Calculated properties

## reaction MoH2(EtCp)2* → MoH2(EtCp)* + (EtCp)* on Mo(110) precovered with 9.1 H per nm², lateral cell area: 1.75 nm²
r2SCAN+rVV10//rev-vdW-DF2 results
remark: the same calculation in rev-vdW-DF2 missed its lab check on clean surfaces' barriers; an adsorbate's ring lies on the surface, and has nearly left its metal; only an estimate, as no saddle converged
forward activation barrier from the adsorbed reactant: 0.56 eV

## zinc-blende gallium monoarsenide, Ga-site Si adjacent to As-site O, charge -1, spin 1/2, about Cs symmetry, nucleus: Ga with 3 As at 2.53 to 2.69 Å and 1 Ga at 2.84 Å, with the most spin, mean of 2 alike
HSE06 results
remark: this charge is never the stable one; the isotropic part lacks core polarization
gallium-69 hyperfine parameter along the principal axis of weakest coupling: 2575 MHz
gallium-69 hyperfine parameter along the principal axis of second-strongest coupling: 2592 MHz
largest-magnitude principal value of the ⁶⁹Ga hyperfine tensor: 2635 MHz

## 8-formula-unit CaTiO<sub>3</sub> perovskite supercell with 1 Zn substituted for Ca, relaxed cell with no stress, space-group Pm
DD-PBE0 on r2SCAN+rVV10 geometries results
remark: not checked against measurements
theoretical bandgap: 4.00 eV

## OH⁻ attack on a Si(GeH<sub>3</sub>)(SiH<sub>3</sub>)(OH)-GeH<sub>3</sub> cluster representing SiGe with Si–Ge bond rupture in aqueous medium, extra explicit waters: 3, etchant: 1 M, mechanism: associative
ωB97M-V/SMD//B3LYP-D4 results
remark: this method missed its lab check; no saddle was found, so a constrained structure stands in for it
Gibbs free energy of TS2 (Si–Ge bond cleavage) relative to the separated reactants at 25 °C: 4.1 kJ mol⁻¹

## P_N at the 180° (10-10) domain wall in wurtzite AlN, IDB*-type inversion domain wall (zigzag), defect in the 0 charge state, areal defect density 1/185 Å⁻²
LDA on r2SCAN+rVV10 geometries results
remark: not checked against measurements
E<sub>bind</sub> (defect–wall, positive when attractive): 0.036 eV
magnitude of the defect energy difference between the two domains: 0.000 eV

## CH adsorbed on Al/Ni-terminated NiAl(110) precovered with 5.3 Al(CH3) per nm², 0.94 nm² cell
RPBE//rev-vdW-DF2 results
remark: the same calculation in rev-vdW-DF2 missed its lab check on clean surfaces
E<sub>form</sub> using CH<sub>4</sub> gas and H<sub>2</sub> gas as references: 1.95 eV
change in adsorption energy relative to the clean surface (positive = weaker binding): 0.14 eV

## amorphous In-Ga mixed oxide with a molar In-to-Ga ratio of 1:5, O atom (neighbours Ga at 1.84 Å (which has 4 O), Ga at 1.87 Å (5 O), In at 2.39 Å (6 O)), defect-free, melt-quenched sample 2, broadened by 1 eV, energy scale aligned to the experimental peak of ZnO
r2SCAN with a full core hole results
remark: such values missed their lab check; a learned potential made the glass
O K-edge absorption threshold (taken at a cross-section of 0.25 Mb): 532.19 eV
E<sub>centroid</sub> (O K-edge XAS, 528–548 eV): 538.39 eV
oxygen K-edge absorption peak energy (1st of 2 peaks): 534.1 eV
E<sub>peak</sub> (O K-edge XAS, 2nd of 2 peaks): 537.6 eV

## OH-covered amorphous HfO<sub>2</sub> (6.7 nm⁻²) at a HCl coverage of 1.7 nm⁻², A = 1.20 nm² per surface cell
r2SCAN+rVV10 results
remark: a rebuilt layer, which a real surface needn't reach; one patch of a glass that a learned potential made
d_Cl-Hf (avg.), added Cl bound to 1 Hf: 2.518 Å

## cubic gallium monophosphide, P-site Cl, charge q = 0, with off-site relaxation of Cl
r2SCAN + T-matrix and Boltzmann transport results
remark: this method missed its lab check; rough, as an atom is too loosely held to be harmonic
concentration of defects at which the phonon thermal conductivity at 300 K falls by 10%: 5.5e+17 cm⁻³
concentration of defects at which the phonon thermal conductivity at 300 K falls by 50%: 1.2e+19 cm⁻³

## subsurface N interstitial at the Al-terminated Al<sub>3</sub>Ti(110) surface, energetically most favourable site 2.15–5 Å into the slab, at 1.4 N atoms per square nanometre
r2SCAN+rVV10 on rescaled rev-vdW-DF2 geometries results
remark: the same calculation in rev-vdW-DF2 missed its lab check on pure metals
absorption energy of N relative to NH<sub>3</sub>(g) − 3/2 H<sub>2</sub>(g) (negative = exothermic): -0.06 eV
relative energy (on-surface nitrogen taken as zero): 0.37 eV

## Si<sub>3</sub>H<sub>8</sub>* → SiH<sub>3</sub>SiH<sub>2</sub>* + SiH<sub>3</sub>* step on Si-terminated NbSi<sub>2</sub>(10-12) already holding 7.8 CH<sub>3</sub>* per nm², lateral cell area: 1.53 nm²
r2SCAN+rVV10//rev-vdW-DF2 results
remark: the same calculation in rev-vdW-DF2 missed its lab check on clean surfaces' barriers; the saddle has no imaginary mode on a rigid slab; the surface itself rearranges; the layer rearranges into a higher form than its reference, and a lower one may exist; may include a further rebuilding of the surface; further bonds break past the saddle
transition-state energy relative to the gas-phase reactant: 0.77 eV

## gaseous SiH2Cl, name: chlorosilyl radical
binary-encounter-Bethe (BEB) theory on G0W0 levels//ωB97X-D3(BJ) results
remark: this method missed its lab check
maximum total electron ionization cross section σ<sub>max</sub>: 7.76 Å²

## amorphous oxide with a metal composition of In:Ga:Zn = 2:1:2, O atom (bonded to 3 In and 1 Zn; 2.62 Å from the defect) at an O vacancy holding one H (charge -1; as H on metal; the missing O was bonded to 3 In and 1 Zn; nearest metals In at 1.8 Å, In at 2.2 Å, Zn at 2.2 Å, In at 2.3 Å and Zn at 3.7 Å)
LAK on r2SCAN geometries results
remark: such values missed their lab check; a learned potential made the glass; it may ionize in a larger cell; metals trap two of the electrons, and in HSE06 such forms are almost never as stable as charge +1
¹⁷O QCC (C_Q): -1.85 MHz

## amorphous oxide with a metal composition of In:Ga:Zn = 3:2:1, O atom (neighbours Ga at 1.81 Å (which has 4 O), Zn at 1.92 Å (4 O), In at 2.07 Å (5 O)), defect-free, melt-quenched sample 2, broadened by 1 eV, energy scale aligned to the experimental peak of ZnO
r2SCAN with a full core hole results
remark: not checked against measurements; a learned potential made the glass
O K-edge absorption cross section at the 1st of 3 peaks: 0.87 Mb
σ<sub>peak</sub> (O K-edge, 2nd of 3 peaks): 1.10 Mb
O K-edge XANES peak cross-section (peak 3 of 3): 0.44 Mb

## zircon-type hafnium(IV) silicate, Si-on-Hf antisite adjacent to Si-site B, charge -2, spin 1/2, about Cs symmetry, nucleus: Si with 3 O at 1.75 to 1.80 Å, part of the defect and with the most spin
PBEsol on HSE06 geometries results
Voronoi atomic spin population ρ: 0.569 electrons

## amorphous TeO2, reaction Te-O + NH3 → Te-NH2 + H-O of one molecule with one Te-O bond, at one 2.12 Å bond picked for a low product, with the attacked Te bonded to 4 O, and the leaving O to 2 Te at an angle of 141° to the bond
r2SCAN+rVV10 results
remark: this method missed its lab check on reaction energies; a learned potential made the glass; other bonds change too
ΔG of reaction at 25 °C, 1 bar per gas: 0.48 eV
ΔG of reaction at 400 °C, 1 bar per gas: 1.13 eV
ΔG of reaction at 900 °C, 1 bar per gas: 1.96 eV

## wurtzite gallium mononitride in P6<sub>3</sub>mc, No. 186, Ga-site Sn adjacent to Ga-site Mn, N↑ − N↓ equivalent to 3 μB at q = +2 and 4 μB at q = +1
r2SCAN results
remark: the pair isn't bound at some charges; such values missed their lab check
emission FWHM at 0 K for electron capture in charge state +2: 0.44 eV

## monoclinic P21/c Hf<sub>0.5</sub>Zr<sub>0.5</sub>O<sub>2</sub> with 12.5% cation-site Cr doping and 3.12% of O sites vacant for charge compensation, fully relaxed, single Hf<sub>14</sub>Zr<sub>14</sub>Cr<sub>4</sub>O<sub>62</sub> SQS
HSE06 on r2SCAN+rVV10 geometries results
remark: not checked against measurements
energy relative to the polar o-phase (Pca2_1): -66.1 meV per formula unit

## the reaction Cu(dmap)2(g) + [Al(N(CH3)2)3]2(g) + 3 H2(g) → CuAl2(s) + Hdmap(g) + CH3N(CH3)CH2C(CH3)O(g) + 6 HN(CH3)2(g), Hdmap: 1-dimethylamino-2-propanol, dmap: 1-dimethylamino-2-propoxide
optB88-vdW//rev-vdW-DF2 results
remark: this method missed its lab check, putting depositions too far uphill
electronic energy of reaction: 3.08 eV
free energy change of the reaction at 200 °C, 1 bar of each gas: 0.18 eV
free energy change of the reaction at 300 °C, 1 bar of each gas: -0.50 eV
free energy change of the reaction at 400 °C, 1 bar of each gas: -1.15 eV

## amorphous HfO2 on amorphous Al2O3, O atom (bonded to 3 Al at 1.73 to 1.87 Å; 4.8 Å from the defect's centre; 4.2 Å into the amorphous Al2O3 from the interface) at an O vacancy (charge 0; 3.1 Å into the amorphous Al2O3 from the interface) in a stack
HSE06 ΔSCF results
remark: atoms' shifts narrowly missed their lab check; one small model of the interface
O 1s core-level shift relative to the same atom in the defect-free structure: -0.08 eV

## hydroxylated α-Al<sub>2</sub>O<sub>3</sub>(0001) (15.3 bridging OH/nm²), band of the umbrella of CH3 bonded to C (one mode per cell) at the reacting site after the step O-SiMe3* + ZnEt2 → O-ZnEt* + SiMe3Et (earlier: SiMe3(NMe2) binds at O-H and loses NMe2 as HNMe2), A<sub>cell</sub> = 1.4 nm²
PBEsol results
remark: not checked against measurements; another conformer than in r2SCAN+rVV10; the product may have lower forms
infrared intensity I<sub>⊥</sub> (per cell, field perpendicular to the surface plane): 1.1 km/mol

## gaseous NbCl5(thf), name: pentachloro(tetrahydrofuran)niobium
ωB97X-D3(BJ) results
maximum bond angle θ(Cl-Nb-O): 180 deg

## amorphous Ga-Zn mixed oxide with a molar Ga-to-Zn ratio of 5:1, Zn atom (with a share of the trapped electrons; neighbours O at 2.05, 2.08 and 2.13 Å; nearest metal Ga at 2.60 Å; 1.84 Å from the defect) at an O vacancy (charge 0; the missing O was bonded to 2 Ga and 1 Zn; nearest metals Ga at 1.3 Å, Zn at 1.8 Å, Ga at 2.4 Å, Ga at 2.9 Å and Zn at 3.5 Å)
HSE06 ΔSCF on r2SCAN geometries results
remark: not checked against measurements; a learned potential made the glass
Zn 2p XPS binding energy shift vs. the mean over Zn atoms in the defect-free film: -0.21 eV

## Mo2C in Pbcn, Sn on C's site, rich limits set by the pure elements or spontaneous vacancies, ignoring other compounds
optB86b-vdW on r2SCAN geometries results
remark: not checked against measurements
dissolution energy of Sn from bulk Sn (Mo-rich): 6.77 eV
dissolution energy of Sn from bulk Sn (C-rich): 7.33 eV